Calculated properties

Ta2LuYO8 [P2] by PBE => bulk modulus B0 88 GPa
ordered ZnS0.8Te0.2 [I-4m2] by Stillinger-Weber (force field) => modulus of rigidity (Hill average) 26.65 GPa, Hill-averaged Young's modulus 72.63 GPa, C11 159.6 GPa, C12 62.00 GPa, C13 67.61 GPa, C33 99.35 GPa
ordered Ba0.5Sr0.5Si2(100) surface [I-4m2], thickness t = 6.7 Å by PBEsol => average DOS within approximately ±0.2 eV of the Fermi level 0.449 states/eV per atom
Be3Te2S [Cc] by LDA => volume per atom 18.6 Å³/atom
AlNbTiC(10-10) surface [P-3m1], thickness t = 8.0 Å by PBE => average DOS within approximately ±0.2 eV of the Fermi level 0.635 states/eV per atom
FeCo3 [Fm-3m] by PBE => theoretical VBM–CBM gap 0.00 eV
Sn3S2Se4 [C2/m], sheet, 1 layer by PBE => electron affinity χ 5.01 eV
Zr2CN [R-3m] by LDA => average DOS within approximately ±0.4 eV of the Fermi level 0.249 states/eV per atom